Computed values

* amorphous SiO2 with 4.1×10¹⁴ OH/cm², reaction [CHO2]* + HfCl4 → Cl* + [CHO2]HfCl3 at a full inhibitor layer of HCOOH (bound by HCOOH + OH* → CHO2* + H2O; 4.1 per nm²), less one molecule per cell,, 1.45 nm² cell, gas at 10 Pa: transition-state theory on r²SCAN+rVV10 (remark: not checked against measurements; an unconfirmed saddle; one patch of a glass that a learned potential made; the slab has a lower form; with estimated vibrations) log10 of the prefactor of the reaction from the adsorbed state in s⁻¹ (250 °C) 13.1, log10 of the rate constant of the reaction from the adsorbed state in s⁻¹ (250 °C) 4.9
* pristine (0001) facet of Ru, ordered monolayer of the carboxylic acid C5H10O2 (R-COOH → RCOO* + ½ H2, R = butyl), 3.97 molecules per nm², 1 per cell: BEEF-vdW on rev-vdW-DF2 geometries (remark: this kind of calculation missed its lab check; such changes were mostly too negative) change in work function on coating -1.46 eV
* m-HfO2, Ru-on-Hf substitution (RuHf), charge +2, spin 1, about C1 symmetry, nucleus: O with 1 Ru at 1.85 Å and 2 Hf at 2.25 to 2.26 Å, 1.85 Å from the atom with the most spin: r²SCAN on HSE06 geometries (remark: in a test radical the isotropic part was over 25% off the all-electron value) isotropic ¹⁷O hyperfine coupling a -13.4 MHz, axial ¹⁷O hyperfine coupling b (A∥ = a + 2b) -10.8 MHz
* am-InGaZnO4, Zn atom (neighbours O at 1.89, 1.95 and 1.99 Å; H at 1.75 Å; nearest metal Ga at 2.97 Å; 1.75 Å from the defect) at an O vacancy holding one H (charge +1; as H on metal; the missing O was bonded to 1 In and 2 Zn; nearest metals Zn at 2.0 Å, In at 2.1 Å, Zn at 2.3 Å, Ga at 2.8 Å and Ga at 3.0 Å): LAK on r²SCAN geometries (remark: such values missed their lab check; a learned potential made the glass) quadrupole coupling C_Q of ⁶⁷Zn 22.0 MHz, field-gradient asymmetry η 0.53
* gaseous MoF4⁻, quartet, anion of: molybdenum tetrafluoride: ωB97X-D3(BJ) zero-point energy 0.196 eV, lowest harmonic wavenumber 108 cm-1, highest harmonic wavenumber 593 cm-1
* otherwise H-covered Si(111), band of the antisymmetric P-H stretch of PH2 bonded to Si (one mode per cell) at the reacting site after the step PH3(g) → PH2* + H* (at two neighbouring top atoms (bare Si and bare Si)), 1.2 nm² cell: DFT-PBEsol (remark: the product may have lower forms) mean length of the stretching bonds 1.437 Å
* β-Si3N4 [P63/m], Li on Si's site, charge -3, no free-carrier scattering, averaged over directions: r²SCAN + T-matrix and Boltzmann transport (remark: this method missed its lab check on dopants that give free carriers; the defect's scattering is probably a little low; this method makes the pure crystal's conductivity far too high; a defect's relative effect may be much too large) threshold defect concentration (lowering the lattice thermal conductivity at 300 K by 10%) 7.4e+18 cm⁻³, threshold defect concentration (lowering the lattice thermal conductivity at 300 K by 50%) 1.1e+20 cm⁻³
* self-trapped holes (a peroxide at charge +2) in amorphous In-Ga-Zn oxide (In:Ga:Zn = 1:3:2), on atoms within a few Å of an O site at the top of the valence band, originally bonded to Ga at 1.84 Å, Ga at 1.86 Å, Zn at 1.97 Å: DD-PBE0 (remark: a learned potential made the glass; not checked against measurements, and a related check on crystals missed; a single hole may be bound too weakly; one site in one model) effective correlation energy U -0.42 eV